* Ru2Y5O12 [C2/m, no. 12]: r²SCAN computed bandgap energy 1.26 eV